non-crystalline Ga2O3, Ga atom (bonded to 4 O; 2.63 Å from the defect) at an O vacancy holding two H (charge +2; as one H on metal and a hydroxyl; the missing O was bonded to 4 Ga; nearest metals Ga at 1.8 Å, Ga at 2.1 Å, Ga at 2.2 Å, Ga at 2.4 Å and Ga at 3.3 Å)
functional: r2SCAN meta-GGA
remark: not checked against measurements; a learned potential made the glass; without the cell's charged background, about 0.2 eV higher per unit of positive charge; with the core hole its sign may differ
initial-state Ga 1s core-level shift (CLS) from the mean Ga binding energy in the defect-free film: 0.78 eV
initial-state Ga 1s core-level shift (CLS) from the same atom's binding energy in the pristine structure: 0.31 eV

LaOs4B4 (space group P42/n, tetragonal), DFT-r2SCAN optimised crystal structure
functional: PBEsol + Boltzmann transport with a constant mean free path
remark: not checked against measurements
orbital contribution to the transverse MR ratio (3-axis avg., B·λ = 100 T·nm): 2.9 %
orbital contribution to the transverse MR ratio (3-axis avg., B·λ = 1000 T·nm): 65 %
three-axis-averaged longitudinal orbital magnetoresistance at Bλ = 100 T·nm: 1.3 %
three-axis-averaged longitudinal orbital magnetoresistance at Bλ = 1000 T·nm: 23 %

a C dangling bond (backed by three Si) near the interface of SiO2 on the polar faces of 4H-SiC (model 3), 1.0 Å into the 4H-SiC from interface 2, the C face, (000-1), of 4H-SiC against SiO2
functional: r2SCAN meta-GGA
remark: one site in one model; the same calculation in HSE06 failed its lab check
thermodynamic charge-state transition energy (0/-1) measured from the valence band top of 4H-SiC: 1.48 eV

RuAl (space group Pm-3m, cubic), C trapped at a vacancy of Al
functional: PBEsol on rescaled r2SCAN geometries
remark: not checked against measurements; the lone vacancy reconstructs, with one Ru atom moved from its own site to a site of Al
log10 of the vacancy-to-host-atom ratio at which half of the carbon is trapped at 100 °C: -15.9
log10 of the vacancy-to-host-atom ratio at which half of the carbon is trapped at 400 °C: -8.8
log10 of the vacancy-to-host-atom ratio at which half of the carbon is trapped at 800 °C: -5.5

gaseous InMe2(StBu)⁻, doublet, anion of: (tert-butanethiolato)dimethylindium
functional: ωB97X-D3(BJ)
Hirshfeld spin population on the tert-butanethiolato ligand: 0.11

rutile TiO2 with 1 Ti replaced by Mg and 1 oxygen vacancy in a supercell of 8 formula units, (110) layer lattice-matched by strain to SnO2, lowest in energy of the arrangements tried, space group P1, parent rutile cell axes with a ≤ b
functional: PBEsol on r2SCAN+rVV10 geometries
remark: not checked against measurements; for one orientation of the dopants
average magnesium Born charge along a: 2.31 e
mean magnesium dynamical effective charge along the b axis: 2.39 e
mean cc component of the Born effective charge tensor of Mg: 2.47 e
average titanium Born charge along a: 5.16 e
mean titanium dynamical effective charge along the b axis: 5.17 e
mean cc component of the Born effective charge tensor of Ti: 5.43 e

amorphous In-Ga-Zn-O (In:Ga:Zn = 3:1:1), O atom (bonded to 2 In and 2 Ga; 2.50 Å from the defect) at an O vacancy holding one H (charge -1; as H on metal; the missing O was bonded to 3 In and 1 Ga; nearest metals Ga at 1.4 Å, In at 2.0 Å, In at 2.5 Å, In at 3.6 Å and Ga at 3.9 Å)
functional: LAK on r2SCAN geometries
remark: such values missed their lab check; a learned potential made the glass; metals trap two of the electrons, and in HSE06 such forms are almost never as stable as charge +1
¹⁷O C_Q: 2.29 MHz

gas-phase reaction SiH3N(C(CH3)(NCH3))(CH3) → HMe-amd + SiH2, HMe-amd: N,N'-dimethylacetamidine
functional: PBE0-D3(BJ)
TS imaginary mode frequency (absolute value): 1372 1/cm
transition-state Si–N bond length for the bond being broken: 2.769 Å
transition-state Si–H bond length for the bond being broken: 1.747 Å
N-H bond length in the transition state (forming bond): 1.34 Å

gaseous SiH(SH), name: hydrido(sulfanyl)silicon
functional: ωB97M-V//ωB97X-D3(BJ)
remark: not checked against measurements
vertical IP: 9.19 eV
first adiabatic ionization energy: 8.82 eV
electron affinity (vertical): 0.51 eV
electron affinity (adiabatic): 0.70 eV
first VDE of the corresponding monoanion: 0.79 eV

[CH3][N]1[SiH]2[N]([CH3])[C]12[CH3] adsorbed on Ir(111)
functional: optB88-vdW//rev-vdW-DF2
remark: the same calculation in rev-vdW-DF2 missed its lab check; a pose with a barely broken bond is lower; some starts fell apart, so it may be short-lived
E_ads (negative if bound): -3.91 eV
formation energy referenced to gas-phase CH4, NH3, SiH4 and H2: 1.40 eV

ZB InP, Ar_i defect, optimal growth conditions for doping, Ar at 0 eV on a chemical-potential scale where the pure element is 0
functional: r2SCAN+rVV10 with HSE06 band edges
remark: a lower state may be missing; not checked against measurements
ΔE_f(q = 0) with the Fermi energy at the VBM: 3.72 eV
defect formation enthalpy with the Fermi energy at midgap: 3.72 eV

near-interfacial V_O in an amorphous HfO2/InGa3Zn2O8 bilayer, both layers amorphous, 6.3 Å from interface 1 in a-InGa3Zn2O8, coordinated by 2 Ga and 1 In, E_F at the a-InGa3Zn2O8 VBM, chemical potential referenced to O2 molecules
functional: r2SCAN meta-GGA
remark: one site in one model; a nearby site is lower; a lower state of another sort isn't counted; a lower structure may be missing; not checked against measurements
formation energy for a defect charge of +2: 1.51 eV